DFT results

According to r2SCAN, B-niobium pentoxide has a CBM effective mass of 1.25 m_0. Experiment gives Nb2O5 (α) an electron mass of 4 m_e (oxygen-deficient, n-type, Seebeck effect). According to TASK, Na4NiPtSe4 [Cm] has a CBM effective mass of 0.89 m_0. According to r2SCAN, FrLiZnSe2 [I-4m2] has a CBM effective mass of 0.19 m_0. At the rVV10 level, a 2D sheet of ordered GaTe0.5Se0.5 [C2/m] (3-layer stack) shows a CBM effective mass of 0.14 m_0. According to r2SCAN, a 2D sheet of kermesite (antimony oxysulfide) (number of layers: 1) has a CBM effective mass of 0.82 m_0. According to LDA, ordered Zr0.6Ti0.4S2 [C2/m] (remark: doubtful: the gap is so narrow that the bands may be inverted) has a CBM effective mass of 0.82 m_0. At the PBEsol level, Sc2TiO5 [Cmcm] shows a CBM effective mass of 2.97 m_0. At the r2SCAN+D3(BJ)-ATM+SOC level, a 2D sheet of SnZnS2 [Cm] (3-layer stack) shows a CBM effective mass of 0.34 m_0. According to r2SCAN, CrAlF6 [R-3] has a CBM effective mass of 3.73 m_0. According to HSE06, BeZnTe2 [Cm] (remark: doubtful) has a CBM effective mass of 0.33 m_0. At the r2SCAN+rVV10 level, SrPb2Br6 [C2/m] shows a CBM effective mass of 0.47 m_0. According to r2SCAN, Sn2SiSe3S [Cm] has a CBM effective mass of 0.57 m_0.